{"compound": "KScSn2O6", "space_group": "Pmm2", "method": "LAK", "remark": "doubtful", "mh* (harmonic average over directions) [mₑ]": 3.148}
{"compound": "Al4PAs3", "space_group": "Pmm2", "system": "+3% biaxial strain in the (001) plane", "method": "DFT (PBEsol)", "mh* (harmonic average over directions) [mₑ]": 0.240, "strain energy [meV/atom]": 12.98, "average in-plane stress (tensile positive) [GPa]": 3.042}
{"compound": "SnSrHf2O6", "space_group": "P4/mmm", "method": "revPBE", "remark": "doubtful", "mh* (harmonic average over directions) [mₑ]": 1.944}
{"compound": "WSeS", "space_group": "P-3m1", "system": "+1.2% uniaxial strain along [1-100]", "method": "GFN1-xTB (tight binding)", "mh* (harmonic average over directions) [mₑ]": 0.933, "strain energy [meV/atom]": 1.474, "uniaxial stress (+ tensile, − compressive) [GPa]": 2.169}